Calculated properties

When Nb5Mn5Si6 (space group P31m) is calculated with r²SCAN, the density of states N(E) averaged over approximately EF ± 0.4 eV is 0.542 states/eV per atom, the spin polarization near EF is -4.78 % and the largest atomic spin magnetic moment is 3.572 μB. When Pt5Ni3Ge2Si6 (space group Pm) (uniaxial [100] strain of +0.75%) is calculated with r²SCAN, the density of states N(E) averaged over approximately EF ± 0.4 eV is 0.284 states/eV per atom. When W3VS8 (space group Imm2) is calculated with LDA, the density of states N(E) averaged over approximately EF ± 0.4 eV is 0.231 states/eV per atom. When Hf3C2N (space group C2/m) is calculated with GGA-PBEsol, the density of states N(E) averaged over approximately EF ± 0.4 eV is 0.191 states/eV per atom. We ran vdW-DF2 on LaFe4P12 (space group Im-3) ((001) biaxial strain, ε∥ = +1%, ε⊥ = 0) (remark: doubtful) and found that its density of states N(E) averaged over approximately EF ± 0.4 eV is 0.302 states/eV per atom. We ran vdW-DF2 on LiHg5O3F5 (space group R3m) (remark: doubtful) and found that its density of states N(E) averaged over approximately EF ± 0.4 eV is 0.097 states/eV per atom. When α-AgF2 ((001) biaxial strain, ε∥ = +3%, ε⊥ = 0) is calculated with r²SCAN+D3(BJ), the density of states N(E) averaged over approximately EF ± 0.4 eV is 0.448 states/eV per atom, the energy relative to the unstrained structure is 10.86 meV atom⁻¹ and the average of the two in-plane principal stresses (tension taken as positive) is 4.625 GPa. We ran LDA on Ti3TaO8 (space group P2/m) (using the Ti3VO8 cell parameters) (remark: doubtful) and found that its density of states N(E) averaged over approximately EF ± 0.4 eV is 0.346 states/eV per atom.